Calculated properties

* amorphous InGaZnO4 of low density (5.53 g/cm³), O atom (bonded to 1 In, 1 Ga and 2 Zn; 3.10 Å from the defect) at interstitial H (charge -1; as a hydroxyl; nearest metals Ga at 2.4 Å, Zn at 2.5 Å, In at 3.1 Å, Ga at 3.4 Å and Zn at 3.6 Å): LAK on r2SCAN geometries (remark: such values missed their lab check; a learned potential made the glass; metals trap two of the electrons, and in HSE06 such forms are almost never as stable as charge +1; includes a lasting rearrangement of the glass) quadrupole coupling C_Q of ¹⁷O 3.78 MHz